r²SCAN+rVV10 predicts that Ge (110) [Fd-3m] on a Bi2MgO6 (110) [P42/mnm] substrate has a W_sep of 2.67 J m-2, a d_min (film–substrate) of 1.70 Å and a potential step due to the interface dipole of -2.49 eV. r²SCAN+rVV10 gives Fm-3m BaF2(110) on P21/c As2Se3(010) a W_sep of 0.374 J m-2, a d_min (film–substrate) of 2.86 Å and a potential step due to the interface dipole of -0.701 eV. r²SCAN+rVV10 predicts that TaC (100) [Fm-3m] on a CaO (100) [Fm-3m] substrate (remark: this method failed a lab check: work of separation) has a W_sep of 0.801 J m-2. r²SCAN+rVV10 gives BaSe (100) [Fm-3m] on an YPtSb (100) [F-43m] substrate a W_sep of 1.19 J m-2, a d_min (film–substrate) of 2.96 Å and a potential step due to the interface dipole of -1.76 eV. r²SCAN+rVV10 predicts that MoTe2 (001) [P21/m] on a ScF3 (110) [Pm-3m] substrate (remark: this method failed a lab check: work of separation) has a W_sep of 0.164 J m-2. r²SCAN+rVV10 gives R-3m PtCoO2(0001) on Pm-3n Nb3Ge(110), fit 2 a W_sep of 7.11 J m-2, a d_min (film–substrate) of 2.53 Å and a contact potential across the interface of 1.56 eV. r²SCAN+rVV10 predicts that BaPd (010) [Cmcm] on an AlN (10-10) [P63mc] substrate (remark: this method failed a lab check: work of separation) has a W_sep of 1.18 J m-2. r²SCAN+rVV10 gives Ti5Si4 (001) [P41212] on a KBr (100) [Fm-3m] substrate (remark: this method failed a lab check: work of separation) a W_sep of 0.842 J m-2. r²SCAN+rVV10 predicts that NaF (100) [Fm-3m] on a ThSiO4 (110) [I41/amd] substrate has a W_sep of 0.658 J m-2, a d_min (film–substrate) of 2.20 Å and a potential step due to the interface dipole of -2.53 eV. r²SCAN+rVV10 predicts that W(110) on NaTaO3(120) (orthorhombic perovskite structure) (remark: this method failed a lab check: a work of adhesion's change between two substrates) has a W_sep of 1.64 J m-2, a W_ad (capped at 2γ_metal) of 1.64 J m-2 and a contact angle θ of 125 degrees. r²SCAN+rVV10 gives Cu (110) [Fm-3m] on a PdGe (101) [Pnma] substrate a W_sep of 2.96 J m-2, a d_min (film–substrate) of 2.35 Å and a contact potential across the interface of -0.311 eV. r²SCAN+rVV10 predicts that P63mc CdS(11-20) on R-3c Al2O3(01-12), fit 3 has a W_sep of 0.995 J m-2, a d_min (film–substrate) of 2.27 Å and a potential step due to the interface dipole of 0.127 eV. r²SCAN+rVV10 predicts that Cd (0001) on top of LiTaO3 (10−10) (lithium niobate structure) (remark: this method failed a lab check: a work of adhesion's change between two substrates) has a W_sep of 0.330 J m-2, a W_ad (capped at 2γ_metal) of 0.331 J m-2 and a contact angle θ of 106 degrees. r²SCAN+rVV10 gives In (101) [I4/mmm] on a BaWO4 (101) [I41/a] substrate, fit 3 (remark: this method failed a lab check: work of separation) a W_sep of 0.378 J m-2. r²SCAN+rVV10 predicts that Pnma Sb2S3(100) on Pnma Bi2S3(100) has a W_sep of 0.517 J m-2, a d_min (film–substrate) of 3.26 Å and a potential step due to the interface dipole of 0.00176 eV. r²SCAN+rVV10 gives P-3m1 SnS2(0001) on R-3m Sr2NI(10-11) a W_sep of 0.262 J m-2, a d_min (film–substrate) of 3.19 Å and a potential step due to the interface dipole of 1.25 eV.